First-principles data

Compound  Space group  Case  Method  Remark  Result
PbCd2ZnSe4  P3m1  at 3 GPa  PBE  -  volume per atom 28.4 Å3/atom
Ga6P2NAs3  P31m  -  MACE-MPA-0 (machine-learned potential)  -  E_form -0.29 eV per atom
NbMoRu6  P4/mmm  +2% biaxial strain in the (001) plane  PBE  -  density of states within about 0.2 eV of the Fermi energy 1.101 states/eV per atom; E_strain 13.10 meV per atom; ⟨σ∥⟩ (tension positive) 7.073 GPa
SnSi5C6  R3  -2.25% uniaxial strain along [1-100]  GFN1-xTB (tight binding)  -  E_strain 6.045 meV per atom; stress along the uniaxial loading direction (positive for tension) -7.503 GPa
MgMnZnN3  Cc  -  PET-OMat-S (machine-learned potential)  -  GH 53.42 GPa; Young's modulus (Voigt–Reuss–Hill average) 141.7 GPa; Poisson's ratio from the Hill-averaged bulk and shear moduli 0.326; longitudinal acoustic velocity (polycrystalline average) 6.867 km s⁻¹; speed of sound (shear waves, polycrystal) 3.487 km s⁻¹; θD from elastic constants 511.7 K
ordered Mg0.5Zn0.5Te  P3m1  -  PBE  without LO-TO splitting  highest optical phonon frequency at Γ 250 cm-1
ScGaAl2P4  P4/mmm  +2% biaxial strain in the (001) plane  r²SCAN  -  density of states within about 0.2 eV of the Fermi energy 0.252 states/eV per atom; ⟨σ∥⟩ (tension positive) 3.667 GPa
Pb3HfZr2O9  P3m1  +1.5% biaxial strain in the (0001) plane  PBEsol  -  wavenumber of the lowest-lying optical phonon at the Brillouin zone centre (negative if imaginary) 25.32 cm-1; mean high-frequency relative permittivity 5.987; long-wavelength index of refraction (isotropic average) 2.447; refractive index difference ne − no -0.064
MgPd3  Cmmm  -3.6% uniaxial strain along [001]  vdW-DF-C09  doubtful: the average over energy may be far from the value at the Fermi level itself, and can even change the other way  density of states within about 0.2 eV of the Fermi energy 0.715 states/eV per atom; average vF 4.098 10⁵ m/s
RuRh  C2/m  +1.6% biaxial strain in the (100) plane  PBE  -  a 8.898 Å; lattice parameter b 2.735 Å; unit-cell edge length c 4.758 Å; volumetric mass density 11.89 g/cc; mean distance to the closest neighbouring atom 2.683 Å; shortest center-to-vertex distance in the Ru coordination polyhedron 2.675 Å
Sr2MoReO6  Fm-3m  -  MACE-MPA-0 (machine-learned potential)  -  GH 64.24 GPa; Young's modulus (Voigt–Reuss–Hill average) 170.0 GPa; second-order elastic constant C11 280.9 GPa; second-order elastic constant C12 99.43 GPa; second-order elastic constant C44 50.82 GPa; Poisson's ratio from the Hill-averaged bulk and shear moduli 0.323
Pb4C3Ge  R3m  -  LDA  -  density of states within about 0.2 eV of the Fermi energy 0.225 states/eV per atom
IrCoSi4  R-3m  -  PBE  -  E_form -0.46 eV per atom
ordered Sn0.5Si0.5O2  C2  at 3 GPa  LDA  -  volume per atom 14.9 Å3/atom
Zr4Mo5Fe3  C2/m  +2% uniaxial strain along [010]  EAM (force field)  -  E_strain 4.706 meV per atom; stress along the uniaxial loading direction (positive for tension) 4.490 GPa
Li2F  P-3m1  -  PBE  -  density of states within about 0.2 eV of the Fermi energy 0.136 states/eV per atom